Compound & Space group & System & Theory & Remark & Result \\
\hline
HfTa$_2$Si$_2$ & No. 127 & neutral silicon vacancy (V$_\text{Si}$), supercell size: 40 atoms, reference: pure elements & TM & doubtful: it includes the strain energy of another functional's geometry & E$_{form}$ 3.10 eV \\
Mg3HgTe3Se & R3m & - & DFT-HSE06 & - & Hill-averaged shear modulus G$_H$ 14.59 GPa; Hill-averaged Young's modulus 38.94 GPa; mixing energy relative to Mg$_3$HgTe$_4$ and Mg$_3$HgSe$_4$ in the P$\bar{4}$3m structure 10.10 meV atom⁻¹; Poisson's ratio (Voigt–Reuss–Hill average) 0.335; polycrystalline longitudinal elastic wave velocity v$_l$ 3.518 km s⁻¹; transverse sound velocity v$_t$ of the polycrystalline aggregate 1.754 km s⁻¹ \\
Y$_2$CuSe & No. 63 & (100) surface, film thickness 11.6 Å & DFT-PBEsol & - & DOS near E$_F$ (about ±0.2 eV) 0.779 states/eV per atom \\
CrCo$_2$ & No. 63 & (010) surface, film thickness 6.4 Å & AM05 & - & E$_{vac}$ − E$_F$ 4.81 eV \\
LaPTe & - & (010) film, about 8 Å thick (on the ordered crystal's own axes) & optB88-vdW & - & valence band maximum below the vacuum level 4.45 eV \\
Ti$_2$TaMo$_6$ & No. 12 & (001) surface, film thickness 8.2 Å & rev-vdW-DF2 & - & DOS near E$_F$ (about ±0.2 eV) 1.022 states/eV per atom \\
filled Re3B-type V$_3$PN & - & (110) surface, film thickness 11.7 Å & DFT-HSE06 & - & E$_{vac}$ − E$_F$ 3.82 eV \\
Al$_3$B$_2$As$_5$ & No. 44 & (100) surface, film thickness 7.4 Å & DFT (LDA) & - & theoretical smallest direct gap 0.421 eV \\